double perovskite NbScBa2O6 | optB88-vdW | calculated widest gap near the Fermi level 2.810 eV | calculated gap between filled and empty levels 2.810 eV
calcite-type gallium borate | HSE06@PBE | calculated widest gap near the Fermi level 6.105 eV | calculated gap between filled and empty levels 6.105 eV
tetragonal AlNiCo2 (I4/mmm), (100) face, slab thickness = 5.3 Å | PBEsol | work function 4.72 eV
cubic PdPtSi (F-43m) | r2SCAN (remark: doubtful) | density of states within about 0.4 eV of the Fermi level 0.361 states/eV per atom